| crystal | space group | case | theory | result |
|---|---|---|---|---|
| hR24-WB3 | - | C-on-B substitution, 1/24 substitution | rMS-RPBEl | average DOS within approximately ±0.4 eV of the Fermi level 0.125 states/eV per atom |
| HfFe4Pt | F-43m, cubic | - | DFT-LDA | average DOS within approximately ±0.4 eV of the Fermi level 1.129 states/eV per atom; degree of spin polarisation around EF -22.92 %; highest spin magnetic moment among all atomic sites 1.922 Bohr magnetons |